Crystal; Symmetry; Functional; Remark; Formation energy per atom [eV/atom]
Y3NiGa3Si2; P-62m; MS-B86bl; doubtful: it includes the strain energy of another functional's geometry; -0.7
Sr3Mg2Al4; #12; BEEF-vdW; doubtful: it includes the strain energy of another functional's geometry; -0.1
HfAgZn; #189; BEEF-vdW; doubtful: it includes the strain energy of another functional's geometry; 0.0
Co6SiGe3; #8; DFT-PBEsol; -; -0.2
LiBa2Sr2Bi3O12; Fmmm; WC; doubtful: it includes the strain energy of another functional's geometry; -1.8
Ba3P2O2Se6; P-3m1; revTPSS; doubtful: it includes the strain energy of another functional's geometry; -1.6
Hf3Zr2V3N8; #160; GAM; doubtful: it includes the strain energy of another functional's geometry; -0.7
NbW4Mo; C2/m; PET-OMAD-S (machine-learned potential); -; 0.0